Simulation summary

Within HSE06 on r2SCAN geometries, an H atom (of a hydroxyl; nearest O at 0.984 and 1.81 Å; its O has Zn at 2.20 Å (which has 6 O), In at 2.22 Å (5 O), Zn at 2.30 Å (4 O), In at 2.53 Å (5 O)) at interstitial H (charge -1; as a hydroxyl; nearest metals Zn at 2.2 Å, Zn at 2.7 Å, In at 2.7 Å, Zn at 2.7 Å and Zn at 2.8 Å) in amorphous In-Ga-Zn oxide (In:Ga:Zn = 1:1:4) (remark: such values missed their lab check, which had only other elements; a learned potential made the glass; it may ionize in a larger cell; metals trap two of the electrons, and in HSE06 such forms are almost never as stable as charge +1) is found to have a ²H quadrupole coupling constant C_Q of 0.244 MHz and a quadrupole asymmetry parameter η of 0.03.
A C atom (in a molecule with no bond to the surface; bonded to 3 H and C) of intact adsorbed MeCHO on amorphous SiO2 surface at a coverage of 4.1 OH per nm² (0.69 nm⁻² coverage) was studied in r2SCAN ΔSCF on r2SCAN+rVV10 geometries (remark: its lab check passed, but had no case like this; one small patch, and a learned potential made the glass; the surface is metastable, as it has a lower form; at best metastable, as a reacted form is lower), where its carbon 1s ionisation energy referred to the adsorbate-free surface's vacuum level after calibration against a single measured line equals 291.32 eV.
Within HSE06-D3//r2SCAN+rVV10, GaMe3 adsorbed on bare monoclinic HfO2(001) (associative (non-dissociative) adsorption at 0.95 nm⁻²) (remark: not checked against measurements; the surface is metastable, as it has a lower form) is found to have an E_slab+ads − E_slab − E_ads,free of -1.72 eV.
Within DFT (LDA), Pbca HfO2 doped with V on 12.5% of cation sites, charge-compensated by vacancies on 3.12% of cation sites (stress-free, Hf27V4O64 SQS supercell, one configuration) (remark: not checked against measurements) is found to have a shortest edge length of the pseudo-cubic unit cell of 4.895 Å, a pseudocubic lattice parameter bpc, with apc ≤ bpc ≤ cpc of 4.982 Å and a length of the longest pseudocubic cell edge of 5.137 Å.
An In atom (neighbours O at 2.07, 2.07, 2.11 and 2.20 Å; nearest metal Ga at 3.21 Å; 2.62 Å from the defect) at an O vacancy (charge +2; the missing O was bonded to 3 In; nearest metals In at 2.4 Å, In at 2.6 Å, In at 2.9 Å, Zn at 3.1 Å and In at 4.0 Å) in low-density amorphous InGaZnO4 (4.75 g/cm³) was studied in DFT (r2SCAN) (remark: such values missed their lab check, which had only other elements; a learned potential made the glass), where its ¹¹⁵In NQCC (C_Q) equals 392 MHz and its quadrupole asymmetry parameter η equals 0.69.
Within binary-encounter-Bethe (BEB) theory on Hartree-Fock orbitals with an ωB97M-V threshold, gaseous Al(allyl)3 (name: tris(allyl)aluminium) (remark: not checked against measurements) is found to have a maximum total EI cross section of 25.2 Å² and an electron ionization (EI) cross-section peak energy of 70 eV.
Sn on Zr's site in monoclinic ZrO2 (space group P21/c) (in the growth that favours it most, with chemical potentials relative to the elements of 0 eV for Sn and -5.63 eV for Zr) was studied in r2SCAN with HSE06 band edges (remark: not checked against measurements), where its defect formation energy at the valence band maximum (q = 0) equals 0.56 eV, its defect formation energy at the valence band maximum (q = -1) equals 5.15 eV, its defect formation energy at the valence band maximum (q = -2) equals 9.35 eV and its defect formation energy at mid-gap equals 0.56 eV.
an isolated neutral Ar–Ta atom pair (b = 0 trajectory on the lowest electronic state found, as a function of relative translational energy) was studied in scalar-relativistic ωB97M-V (remark: not checked against measurements), where its turning-point distance for a collision energy of 300 eV equals 0.835 Å, its turning-point distance for a collision energy of 1000 eV equals 0.595 Å and its turning-point distance for a collision energy of 3000 eV equals 0.4222 Å.
Within r2SCAN+rVV10, In_Sn point defect in suspended monolayer SnO (remark: such values missed their lab check) is found to have an E(+/0) - E_VBM of 0.23 eV, a donor ionization energy (+/0) of 3.18 eV, an ε(+1/0) vs. vacuum of -5.62 eV, an acceptor ionization energy (0/-) of 1.55 eV, an E_CBM - E(0/-) of 1.87 eV and an ε(0/-1) vs. vacuum of -4.30 eV.
paired Y_Zr and V_O at the 180° DW on (010) in o-ZrO2 (Pca2_1) (X2^- mode changes sign across the DW, polar layers unshifted (locally Pbca), q = +1, pair at (0, 0, 0) and (-0.25, -0.25, 0.25) in the nonpolar reference cell, O_3c site, 1 pair/54 Å² of DW) was studied in LDA on r2SCAN+rVV10 geometries (remark: not checked against measurements; uncorrected for its images' field, which can attract the wall; the defect changes its form as the wall passes), where its magnitude of the energy change of the defect from one domain to the other equals 0.000 eV.
Within r2SCAN + SOC, L21 Cu2HfAl (remark: not checked against measurements) is found to have a SF, summed over both spins of 25.9 Å⁻², a Fermi velocity averaged over the Fermi surface of 8.16 ×10⁵ m/s and a N(EF) of 0.287 states/(eV atom).
an unsupported ultrathin film of alpha-phase Al2O3 (corundum, R-3c) consisting of 8 cation layers parallel to (0001) (indices in the a, b, c = 4.8, 4.8, 13.0 Å setting, adsorbate-free) was studied in r2SCAN+rVV10 (remark: the same calculation in HSE06 missed its lab check; the k-mesh can miss a band edge), where its IP (bulk VBM, average of both sides) equals 6.78 eV.